compound  space group  case  theory  heat of formation [eV/atom]  measured
FeVO₄H  Cc  -  r2SCAN+U  -1.9  -
samarium lutetium bismuth antimonide Sm₂Lu₂BiSb  I4mm  -  r²SCAN  -0.8  -
barium tungsten nitride BaWN₃  P2₁/c  -  r²SCAN  -0.8  -
intermetallic Au₂CdSn₇  R3m  -  GGA-PBEsol  -0.1  -
vanadium manganese nickel antimonide VMnNi₂Sb₂  I-42d  -  r²SCAN  -0.3  -
intermetallic BaTi₃GaBi₄  P6/mmm  spin polarisation off  r²SCAN  -0.4  -
rubidium lithium osmium oxide RbLi₆OsO₆  R-3m  -  r²SCAN  -1.9  -
zinc metavanadate  C2/m  spin polarisation off  r2SCAN+U  -2.2  -
MgSiO₄H₂  Pm  -  r²SCAN  -2.2  -
Ca2VN3  Cmc21  -  GGA-PBE  -1.1  -
cobalt(II) fluoride  C2/m  -  r2SCAN+U  -2.3  CoF2 (P42/mnm): formation enthalpy -692 kJ/mol, or -2.391 eV/atom (single crystal, 298 K)
ramsdellite-type titanium dioxide  -  -  HSE  -3.1  TiO2 (TiO2 type): formation enthalpy -945 kJ/mol
rubidium barium chromium iodide Rb₂BaCrI₆  P-1  -  r2SCAN+rVV10  -1.5  -
intermetallic TiMo  Fd-3m  -  GGA-PBE  -0.1  -
iron vanadium rhenium oxide FeVReO₆  P-42₁m  -  r2SCAN+rVV10  -2.0  -
Ta₃SiTe₆  Pc  -  r2SCAN+rVV10  -0.4  -